Simulation summary

We ran PBE0 on the Hᵢ–Oᵢ complex in alpha-quartz SiO₂ [P3₂21, No. 154] and found that its binding energy (positive if they attract) (H_i(+1) + O_i(0) → H_i–O_i(+1)) is 0.42 eV, its binding energy (positive if they attract) (H_i(+1) + O_i(-1) → H_i–O_i(0)) is 2.27 eV and its binding energy (positive if they attract) (H_i(+1) + O_i(-2) → H_i–O_i(-1)) is 4.06 eV.
We ran HSE06 on Vac_{Au} in BaAuSF [Cmme, No. 67] and found that its transition level above valence band (0/-1) is 0.05 eV and its transition level below conduction band (0/-1) is 2.31 eV.
We ran r2SCAN with HSE06 band edges on Ni_{Si} in 24R-SiC (Wyck. 3a, frac. coords. 0 0 0.71, most defect-favoring growth limit) and found that its formation energy with Fermi level at valence band top (charge +2) is 3.20 eV, its formation energy with Fermi level at valence band top (charge +1) is 3.44 eV, its formation energy with Fermi level at valence band top (charge 0) is 4.26 eV, its formation energy with Fermi level at valence band top (charge -1) is 5.70 eV and its formation energy with Fermi level at valence band top (charge -2) is 8.38 eV.
We ran r2SCAN+rVV10 on the (100) surface of Ba4Si3Br2 [P21/c] (ending in Br over Br, from the bulk band edges) and found that its electron affinity is 3.44 eV.